Calculated properties

PBEsol predicts that LiPtGa2 (Fm-3m) has a N(E) within ~0.2 eV of EF of 0.225 states/eV per atom and an average electron speed at the Fermi level of 10.74 10⁵ m/s.